Calculated properties

1. Ag12CuIn3 in P4/mmm, neutral native In interstitial (In_i), 32-site supercell, all Δμ = 0 relative to the elemental phases: DFT (r2SCAN) (remark: doubtful) formation energy 2.95 eV
2. Hf2Se3Te in C2/m, neutral Se-site vacancy (V_Se) (site 2 of 3), 24-site supercell, all Δμ = 0 relative to the elemental phases: HSE06+D3(BJ) (remark: doubtful: it includes the strain energy of another functional's geometry) formation energy 4.75 eV
3. SrMg7Al5 in Cm, neutral Mg vacancy (next to 5 Al, 5 Mg and 2 Sr), 26-atom cell, from the pure elements: hybrid DFT (HSE06) (remark: doubtful: it includes the strain energy of another functional's geometry) formation energy 0.83 eV
4. Sn4PtSe10 in P-3m1, neutral Pt-on-Sn antisite (site 1 of 2), 45-atom cell, from the pure elements: hybrid DFT (HSE06) (remark: doubtful: it includes the strain energy of another functional's geometry) formation energy -0.67 eV
5. Nb2CP in P6_3/mmc, neutral P-site vacancy (V_P), 32-site supercell, all Δμ = 0 relative to the elemental phases: PET-OMat-S (machine-learned potential) formation energy 1.93 eV
6. Mg2Cd2Se3Te in Cm, neutral native Cd interstitial (Cd_i), 32-site supercell, all Δμ = 0 relative to the elemental phases: DFT (r2SCAN) formation energy 2.43 eV
7. Ga7PAs6 in Cm, neutral Ga vacancy (site 6 of 7), 42-atom cell, from the pure elements: DFT-LDA (remark: doubtful: it includes the strain energy of another functional's geometry) formation energy 3.27 eV
8. Hf3TaRu4 in P4/mmm, neutral Ta-site vacancy (V_Ta), 32-site supercell, all Δμ = 0 relative to the elemental phases: hybrid DFT (HSE06) (remark: doubtful: it includes the strain energy of another functional's geometry) formation energy 1.56 eV
9. In2Ga2S3Se in R3m, neutral S-on-In antisite (S_In) (site 2 of 2), 32-site supercell, all Δμ = 0 relative to the elemental phases: DFT-LDA (remark: doubtful: it includes the strain energy of another functional's geometry) formation energy 2.59 eV
10. La2PtPd5 in Pbam, neutral La-on-Pd antisite (La_Pd) (site 3 of 3), 32-site supercell, all Δμ = 0 relative to the elemental phases: SOGGA (remark: doubtful: it includes the strain energy of another functional's geometry) formation energy 0.00 eV
11. Mg5Zn3O8 in Pm, neutral O-site vacancy (V_O) (site 4 of 8), 32-site supercell, all Δμ = 0 relative to the elemental phases: MACE-MPA-0 (machine-learned potential) formation energy 5.96 eV
12. K3TaNb2O9 in Pm, neutral Nb vacancy (site 1 of 2), 30-atom cell, from the pure elements: r²SCAN+rVV10 formation energy 18.52 eV
13. Hf4NiSi in P4/mcc, neutral Hf-on-Ni antisite (Hf_Ni), 24-site supercell, all Δμ = 0 relative to the elemental phases: hybrid DFT (HSE06) (remark: doubtful: it includes the strain energy of another functional's geometry) formation energy 2.60 eV
14. LaScRhSi2 in I-4m2, neutral Rh-site vacancy (V_Rh), 25-site supercell, all Δμ = 0 relative to the elemental phases: r²SCAN+rVV10 formation energy 2.65 eV
15. LiBa3Nb2O9 in P-3m1, neutral O vacancy (next to 2 Nb), 45-atom cell, from the pure elements: DFT (PBEsol) formation energy -0.20 eV
16. La2InGe in Amm2, neutral La-site vacancy (V_La) (next to 4 Ge and 3 In), 28-site supercell, all Δμ = 0 relative to the elemental phases: DFT (r2SCAN) formation energy 2.88 eV
17. ZnGa2SnN4 in I-4, neutral O interstitial defect (O_i), 40-site supercell, all Δμ = 0 relative to the elemental phases: DFT-LDA (remark: doubtful: it includes the strain energy of another functional's geometry) formation energy 0.83 eV
18. Sc4RuIr3 in I4/mmm, neutral Ru-on-Ir antisite (Ru_Ir) (site 2 of 2), 32-site supercell, all Δμ = 0 relative to the elemental phases: hybrid DFT (HSE06) (remark: doubtful: it includes the strain energy of another functional's geometry) formation energy 0.98 eV
19. Sr2Ag4ZnSn3 in P-4m2, neutral Ag-site vacancy (V_Ag) (site 2 of 3), 30-site supercell, all Δμ = 0 relative to the elemental phases: r²SCAN+SOC formation energy 0.75 eV
20. Sc7GaN8 in C2/m, neutral N-site vacancy (V_N) (site 3 of 4), 32-site supercell, all Δμ = 0 relative to the elemental phases: PET-OMat-S (machine-learned potential) formation energy 3.74 eV
21. Ca3Au4Sn in R-3m, neutral Ca vacancy (14-fold site), 32-atom cell, from the pure elements: r²SCAN-L (remark: doubtful: it includes the strain energy of another functional's geometry) formation energy 1.98 eV
22. ScMo3Fe8 in P3m1, neutral Mo vacancy (next to 12 Fe, 3 Mo and 1 Sc), 36-atom cell, from the pure elements: DFT (r2SCAN) (remark: doubtful) formation energy 3.27 eV
23. Ge4Si3C3 in Cm, neutral Ge-site vacancy (V_Ge) (next to 1 C), 30-site supercell, all Δμ = 0 relative to the elemental phases: hybrid DFT (HSE06) (remark: doubtful: it includes the strain energy of another functional's geometry) formation energy 0.69 eV
24. Sc4Ga2CN in P-3m1, neutral H interstitial defect (H_i), 32-site supercell, all Δμ = 0 relative to the elemental phases: r²SCAN+SOC (remark: doubtful: it includes the strain energy of another functional's geometry) formation energy -0.61 eV